Simulation summary

Compound & Symmetry & Theory & Result \\
\hline
Fe$_{7}$AuB$_{7}$ & Cmcm, No. 63 & r2SCAN & E$_{f}$ -0.22 eV per atom \\
Ba3Lu3H2O6F & C2 & r2SCAN & atomic volume 15.8 Å3/atom \\
TlGaO$_{3}$ & Pnma, No. 62 & DD-RSH-CAM with spin-orbit coupling & theoretical E$_{g}$^dir − E$_{g}$ (DD-RSH-CAM) 0.00 eV \\
KCuHfSe3 & Cmcm & r2SCAN & net magnetization 0.00 μB/atom \\